DFT results

[PBEsol] AlInScN3 (No. 156): mean atomic volume = 11 A^3/atom
[PBE] barium monoxide (No. 194): mean atomic volume = 26 A^3/atom
[rev-vdW-DF2] Mo2Nb (No. 139): mean atomic volume = 16 A^3/atom
[PBE] B2 cobalt aluminide (No. 221), ε_[110] = +1.5%, uniaxial: mean atomic volume = 12 A^3/atom